DFT results

r2SCAN+rVV10//rev-vdW-DF2 gives AlCl adlayer on the Ru(0001) surface (surface cell area 1.02 nm²) (remark: not checked against measurements) an average adsorption energy per adsorbate at a coverage of 1.0 nm⁻² (negative if bound) of -3.57 eV, an average adsorption energy per adsorbate at a coverage of 7.9 nm⁻² (negative if bound) of -3.99 eV and an average adsorption energy per adsorbate at a coverage of 8.8 nm⁻² (negative if bound) of -3.83 eV. HSE06 on r2SCAN geometries predicts that slip by 1/6[11-2] on (111) in AlSb (F-43m) (in the glide set) (remark: not checked against measurements) has an unstable SFE with out-of-plane relaxation only of 1143 mJ/m² and a GSFE at full slip (normal relaxation only) of 29.0 mJ/m². HSE06 predicts that an O-vacancy complex with 2 N in place of 2 neighboring O, near the interface between amorphous Al2O3 and the amorphous InGaZnO4 beneath it (a-Al2O3 side of interface 1, d = 1.2 Å) (remark: one site in one model; the defect moves or rebonds away from this site; includes a wider rearrangement of the stack; this method missed its lab check) has a thermodynamic charge-state transition energy (+3/0) measured from the valence band top of amorphous InGaZnO4 of 1.57 eV. PBE0-D3(BJ)//ωB97X-D3(BJ) predicts that gaseous SnH2Ph (name: dihydrido(phenyl)tin) (remark: not checked against measurements) has a first vertical ionization energy of 7.44 eV, an AIE of 6.72 eV, an E(neutral) − E(anion) with both at the neutral equilibrium geometry of 1.34 eV, an EA_ad of 1.93 eV and a vertical photodetachment energy of the anion of 2.41 eV. r2SCAN on r2SCAN+rVV10 geometries gives a free-standing α-Al2O3(10-10) slab (corundum, R-3c) with 4 cation layers (indexed with a = 4.8 Å, b = 4.8 Å, c = 13.0 Å, no adsorbates) (remark: not checked against measurements; the film left that phase as it relaxed, and what it became depends on the search) a surface excess energy per unit area relative to the parent crystal, averaged over both sides of 1.761 J m⁻², an energy relative to the bulk α (corundum, R-3c) phase of 845.8 meV per cation and an absolute electrostatic potential energy difference between the vacuum regions on either side of the slab of 0.00 eV. r2SCAN+rVV10//rev-vdW-DF2 predicts that BH2I* dissociation to BH2* + I* at the (111) surface of copper (remark: the same calculation in rev-vdW-DF2 missed its lab check; no saddle, as the path falls straight to the products; a reactant or product has no intact minimum) has an energy of the highest point on the proposed path relative to the gas-phase reactant of -1.85 eV. rev-vdW-DF2 predicts that the reaction CHNH2* → NH2* + CH* on Hf/N-terminated HfN(100) (remark: the program warned about an electronic state) has a C–N distance in the transition state, breaking bond of 2.05 Å, a magnitude of the TS imaginary frequency with the slab atoms held fixed of 412 cm^-1, a total net Bader charge of the adsorbed species in the TS geometry of -0.51 e and an E_ZPE(TS) − E_ZPE(IS) of -0.07 eV. rev-vdW-DF2 gives BH3_ads on rhodium (211) a minimum adsorbate–surface B–Rh distance of 2.10 Å, a minimum adsorbate–surface H–Rh distance of 1.81 Å and a longest B-H bond length in the adsorbate of 1.32 Å. r2SCAN+rVV10//rev-vdW-DF2 gives the reaction Cu(dmap)* + H* → Cu* + Hdmap* on Al-terminated θ-CuAl2(001) (Hdmap: 1-dimethylamino-2-propanol, dmap: 1-dimethylamino-2-propoxide) (remark: this method puts whole depositions too far uphill; the surface itself rearranges) a Δ_rE for separately adsorbed species of 1.19 eV. RPBE gives lithium metaniobate (#161) (LiNbO3-type crystal, [2-1-10] compressive loading, cell otherwise free to relax) a true compressive stress at 10.4% compression of 13.0 GPa, a true compressive stress at 11% compression of 12.9 GPa, a true compressive stress at 11.5% compression of 12.9 GPa and a true compressive stress at 12% compression of 12.2 GPa. HSE06 on r2SCAN geometries predicts that an In atom (bonded to 6 O; 3.68 Å from the defect) at interstitial H (charge -1; as H on metal; nearest metals In at 1.8 Å, Zn at 2.0 Å, Zn at 2.4 Å, Zn at 2.5 Å and In at 3.2 Å) in low-density a-InGaZnO4 model with ρ = 5.24 g·cm⁻³ (remark: such values missed their lab check, which had only other elements; a learned potential made the glass; usually not the lowest form at this charge) has a QCC C_Q for In-115 of -162 MHz. scalar-relativistic MP2 predicts that a pair of neutral K atoms in vacuum (energies in the center-of-mass system, collision at zero impact parameter, lowest state found) (remark: not checked against measurements) has a minimum internuclear distance at a collision energy of 1 eV of 2.437 Å, a minimum internuclear distance at a collision energy of 3 eV of 2.085 Å, a minimum internuclear distance at a collision energy of 10 eV of 1.714 Å, a minimum internuclear distance at a collision energy of 30 eV of 1.371 Å, a minimum internuclear distance at a collision energy of 100 eV of 0.992 Å and a minimum internuclear distance at a collision energy of 300 eV of 0.728 Å. LAK on r2SCAN geometries gives an In atom (neighbours O at 2.05, 2.23, 2.27 and 2.30 Å; nearest metal In at 3.10 Å; 1.74 Å from the defect) with the most spin in its sphere at an O vacancy (charge +1; the missing O was bonded to 3 In and 1 Zn; nearest metals In at 1.7 Å, Zn at 2.4 Å, In at 2.7 Å, In at 2.9 Å and In at 2.9 Å) in amorphous indium-zinc oxide (5:1 In:Zn) (remark: a learned potential made the glass; it may ionize in a larger cell; this form is never the stable one in HSE06) a s-like net spin within the atom's PAW radius of 0.140 electrons, a p-orbital spin population in the atom's PAW sphere of 0.058 electrons and a spin-up minus spin-down d occupation in the atom's PAW sphere of -0.004 electrons. RPBE predicts that SrAg2Si2 (I4/mmm) (remark: not checked against measurements) has a λ_ep of 0.266, a λ_tr along the a axis of 0.275, a transport electron-phonon coupling constant λ_tr along c of 0.253 and a logarithmic mean phonon energy, ω_log of 17.3 meV. RPBE//rev-vdW-DF2 gives the fragmentation of adsorbed Ru(CO)3 into Ru(CO)2 and CO adspecies on Al-terminated RuAl(100) (remark: this method puts whole depositions too far uphill) a Δ_rE for separately adsorbed species of 0.83 eV. HSE06 (partly with r2SCAN force constants) + T-matrix and Boltzmann transport predicts that Cu on C's site in C (Fd-3m) (neutral, 3 unpaired electrons, 1e20 defects/cm³, 300 K, relaxation-time approximation) (remark: the same calculation in r2SCAN missed its lab check; leaves out scattering by the defect's spin or reorientation; from a small supercell, whose images affect the defect strongly) has an upper cutoff frequency for 50% of the cumulative phonon thermal conductivity of 9.8 THz and a MFP below which phonons contribute 50% of the lattice thermal conductivity of 280 nm.